YScAuAg (F-43m), (110) surface, 7.4 Å film by r2SCAN -> specific surface energy 1.1 J/m2
(010) BiSc₂SbO₈ surface (Cmmm), 10.4 Å thick film by r2SCAN -> specific surface energy 0.8 J/m2
(001) TiHfGe surface (I4/mmm), 22.1 Å thick film by HSE06 (remark: doubtful: it includes the strain energy of another functional's geometry) -> specific surface energy 1.9 J/m2
(101̄0) Au₂Nb surface (P6/mmm), 16.0 Å thick film by WC (remark: doubtful: it includes the strain energy of another functional's geometry) -> specific surface energy 2.2 J/m2
(100) Ga₂BN₃ surface (Imm2), 8.8 Å thick film by vdW-DF2 (remark: doubtful: it includes the strain energy of another functional's geometry) -> specific surface energy 1.3 J/m2
(110) RhTaZr₂ surface (P4/mmm), 9.3 Å thick film by LDA (remark: doubtful: it includes the strain energy of another functional's geometry) -> specific surface energy 2.1 J/m2
(100) HfSbTe surface (Immm), 9.6 Å thick film by HSE06 (remark: doubtful: it includes the strain energy of another functional's geometry) -> specific surface energy 1.1 J/m2
(101̄0) Nb₂HfC₃ surface (P3̄m1), 11.0 Å thick film by MACE-MPA-0 (machine-learned potential) -> specific surface energy 3.1 J/m2
(112̄0) GaBP₂ surface (P3m1), 7.0 Å thick film by HSE06 -> specific surface energy 0.5 J/m2
(001) MoTi₂Ge₆ surface (C222), 20.1 Å thick film by LDA -> specific surface energy 1.9 J/m2
(010) IrSi surface (P2₁/c), 15.9 Å thick film by BEEF-vdW (remark: doubtful: it includes the strain energy of another functional's geometry) -> specific surface energy 2.1 J/m2
(110) ZnZrSc₄ surface (P4/mmm), 4.5 Å thick film by HISS (remark: doubtful: it includes the strain energy of another functional's geometry) -> specific surface energy 1.2 J/m2